1. pilsenite (Bi4Te3) [R-3m]: HSE06, intrinsic part, bands filled at 300 K spin Hall conductivity σ_SH from the HSE06 hybrid functional 579 ħ/e S/cm, unconventional spin Hall conductivity (HSE06, spin polarisation along the spin flow) 220 ħ/e S/cm